First-principles data

## ScAl2 [P63/mmc]
r²SCAN results
free-carrier plasma frequency: 2.97 eV
r.m.s. Fermi speed: 3.46 ×10⁵ m/s
ρλ: 20.3 ×10⁻¹⁶ Ω m²
minimum plasma frequency: 1.69 eV
plasma frequency along the direction where it is highest: 3.44 eV
ρλ along the most favorable axis: 15.5 ×10⁻¹⁶ Ω m²

## CaPd6Ga4 [P-6m2, no. 187]
r²SCAN results
free-carrier plasma frequency: 3.99 eV
r.m.s. Fermi speed: 5.83 ×10⁵ m/s
ρλ: 19.3 ×10⁻¹⁶ Ω m²
minimum plasma frequency: 3.84 eV
plasma frequency along the direction where it is highest: 4.06 eV
ρλ along the most favorable axis: 19.2 ×10⁻¹⁶ Ω m²

## CaLaNi2Sb2 [P6_3/mmc, no. 194]
r²SCAN results
free-carrier plasma frequency: 3.24 eV
r.m.s. Fermi speed: 4.56 ×10⁵ m/s
ρλ: 23.7 ×10⁻¹⁶ Ω m²
minimum plasma frequency: 1.26 eV
plasma frequency along the direction where it is highest: 3.86 eV
ρλ along the most favorable axis: 17.7 ×10⁻¹⁶ Ω m²

## Sc6SbAs5 [C2/m, no. 12]
r²SCAN results
free-carrier plasma frequency: 2.63 eV
r.m.s. Fermi speed: 6.94 ×10⁵ m/s
ρλ: 50.4 ×10⁻¹⁶ Ω m²
minimum plasma frequency: 2.59 eV
plasma frequency along the direction where it is highest: 2.66 eV
ρλ along the most favorable axis: 49.1 ×10⁻¹⁶ Ω m²

## Os2Al3 [I4/mmm, no. 139]
r²SCAN results
free-carrier plasma frequency: 4.45 eV
r.m.s. Fermi speed: 5.99 ×10⁵ m/s
ρλ: 16.0 ×10⁻¹⁶ Ω m²
minimum plasma frequency: 2.54 eV
plasma frequency along the direction where it is highest: 5.15 eV
ρλ along the most favorable axis: 12.3 ×10⁻¹⁶ Ω m²

## Ag7SeS3 [Cm, no. 8]
r²SCAN results
free-carrier plasma frequency: 1.72 eV
r.m.s. Fermi speed: 2.63 ×10⁵ m/s
ρλ: 46.4 ×10⁻¹⁶ Ω m²
minimum plasma frequency: 0.89 eV
plasma frequency along the direction where it is highest: 2.42 eV
ρλ along the most favorable axis: 23.4 ×10⁻¹⁶ Ω m²

## Ca3LaRh8 [R3m, no. 160]
r²SCAN results
free-carrier plasma frequency: 4.30 eV
r.m.s. Fermi speed: 3.68 ×10⁵ m/s
ρλ: 10.8 ×10⁻¹⁶ Ω m²
minimum plasma frequency: 4.14 eV
plasma frequency along the direction where it is highest: 4.38 eV
ρλ along the most favorable axis: 10.4 ×10⁻¹⁶ Ω m²

## Cu2SbSe4 [P-42m, no. 111]
r²SCAN results
free-carrier plasma frequency: 2.75 eV
r.m.s. Fermi speed: 2.80 ×10⁵ m/s
ρλ: 20.2 ×10⁻¹⁶ Ω m²
minimum plasma frequency: 2.71 eV
plasma frequency along the direction where it is highest: 2.77 eV
ρλ along the most favorable axis: 20.2 ×10⁻¹⁶ Ω m²

## Ni3Ge [I4/mmm]
r²SCAN results
free-carrier plasma frequency: 5.27 eV
r.m.s. Fermi speed: 4.73 ×10⁵ m/s
ρλ: 8.68 ×10⁻¹⁶ Ω m²
minimum plasma frequency: 4.46 eV
plasma frequency along the direction where it is highest: 6.59 eV
ρλ along the most favorable axis: 5.58 ×10⁻¹⁶ Ω m²

## Ca2RhC2 [P-3m1, no. 164]
r²SCAN results
free-carrier plasma frequency: 3.31 eV
r.m.s. Fermi speed: 4.51 ×10⁵ m/s
ρλ: 22.5 ×10⁻¹⁶ Ω m²
minimum plasma frequency: 2.22 eV
plasma frequency along the direction where it is highest: 4.78 eV
ρλ along the most favorable axis: 12.0 ×10⁻¹⁶ Ω m²

## Ca3NiCu2 [Pnma, no. 62]
r²SCAN results
free-carrier plasma frequency: 2.28 eV
r.m.s. Fermi speed: 2.92 ×10⁵ m/s
ρλ: 30.4 ×10⁻¹⁶ Ω m²
minimum plasma frequency: 2.11 eV
plasma frequency along the direction where it is highest: 2.58 eV
ρλ along the most favorable axis: 25.2 ×10⁻¹⁶ Ω m²

## Co3Ru [P63/mmc]
r²SCAN results
free-carrier plasma frequency: 4.47 eV
r.m.s. Fermi speed: 2.90 ×10⁵ m/s
ρλ: 8.06 ×10⁻¹⁶ Ω m²
minimum plasma frequency: 4.40 eV
plasma frequency along the direction where it is highest: 4.61 eV
ρλ along the most favorable axis: 6.65 ×10⁻¹⁶ Ω m²